Computed values

Formula; Space group; Method; Density of electronic states at ε_F [per eV per atom]
monoclinic BaAgCuCl5; #15; r2SCAN+U+rVV10; 0.26
orthorhombic Tl2Cu2GeTe4; #42; r2SCAN+rVV10; 0.018
hexagonal YbCuSb; #194; r²SCAN; 0.25
orthorhombic Ca3Cu6Sn5; #71; r²SCAN; 0.36
monoclinic Ca2Ir2GaGe3; #8; r²SCAN; 0.38
monoclinic Sr2PtGeN; #11; r²SCAN; 0.37
MgZr5In6; C2/m; r²SCAN; 0.50
Sc4SnSbTe2; P2/m; r2SCAN+rVV10; 0.30
monoclinic SrAuSn; #12; r²SCAN; 0.39
half-Heusler TiFeSb; -; r²SCAN; 0.40
monoclinic Hf2Zr2N3; #12; r²SCAN; 0.35
monoclinic Co3GeSb5; #10; r²SCAN; 0.11
tetragonal Ti2Pd9Ag; #123; r²SCAN; 0.53
ZnGa3ON3; P1; r²SCAN; 0.005
Sr3Rh3P; C2/m; r²SCAN; 0.47
orthorhombic Sr2ZnIn2; #38; r²SCAN; 0.55
orthorhombic La2RhIrGe2; #26; r²SCAN; 0.51
Sr2Pt8Ge; Amm2; r²SCAN; 0.48
tetragonal MgIrIn; #131; r²SCAN; 0.30
hexagonal ScAg4In; #191; r²SCAN; 0.54
tetragonal Zr2FeRu; #123; r²SCAN; 0.36
trigonal ScIr2O6; #162; r²SCAN; 0.45
orthorhombic V5Mn6Al; #71; r²SCAN; 0.45
tetragonal Nb6FeRu; #139; r²SCAN; 0.64
monoclinic ScTiFeSi2; #12; r²SCAN; 0.66
orthorhombic Ta3V3Pt2; #25; r²SCAN; 0.68
hexagonal SrAg2Ga; #194; r²SCAN; 0.45
trigonal CoNi7Cu4; #164; r²SCAN; 0.97
fcc plutonium; -; r²SCAN; 2.32
tetragonal CoZnGe; #129; r²SCAN; 0.43
La2Ir5B4; Fmmm; r²SCAN; 0.26
orthorhombic YMgSn3; #57; r²SCAN; 0.45